Computed values

Zn3Al2Ge3N8 [Pm, monoclinic], -2.4% uniaxial strain along [100], other dimensions held by DFT-PBEsol => calculated energy band gap 0.00 eV
Ge2SbAsTe5 [P3m1, trigonal], +1.6% biaxial strain in the (0001) plane, other dimensions held by rev-vdW-DF2 => calculated energy band gap 0.24 eV
SrCaGaTaO6 [I-4, tetragonal], +3.6% biaxial strain in the (001) plane by rev-vdW-DF2 => calculated energy band gap 4.11 eV
Ge4SSeTe2, atomically thin sheet by HSE06@PBE => calculated energy band gap 1.16 eV
ZrTiP2Cl2, atomically thin sheet by DFT (LDA) => calculated energy band gap 0.00 eV
GaAlAsSb [P3m1, trigonal], -0.8% uniaxial strain along [0001] by GW (G0W0@PBE) => calculated energy band gap 0.77 eV
Ru2PS2Br [P21], +2.25% biaxial strain in the (001) plane by r2SCAN+SOC => calculated energy band gap 0.00 eV
Y6ScGaN8 [C2/m], -1% uniaxial strain along [001] by DFT-PBE => calculated energy band gap 0.39 eV